DFT results

| Compound | System | Method | Remark | out-of-plane IR intensity per cell [km/mol] |
|---|---|---|---|---|
| α-cristobalite SiO2(101) with 4.9 single silanols per nm² | band of the rock of CH3 bonded to N (the 3rd highest in wavenumber of 3 such; 2 modes per cell) at the reacting site after the step O-H* + Mo(NtBu)2(NMe2)2 → O-Mo(NtBu)2(NMe2)* + HNMe2, 1.6 nm² cell | PBEsol | not checked against measurements; the product may have lower forms | 0.9 |
| AlN(10-10), with one NH2 on each top Al and one H on each top N | band of the antisymmetric N-H stretch of weakly hydrogen-bonded NH2 bonded to Al (2 modes per cell) at the reacting site before the step N-H* + SiMe3(NMe2) → N-SiMe3* + HNMe2, 0.9 nm² cell | PBEsol | not checked against measurements | 1.5 |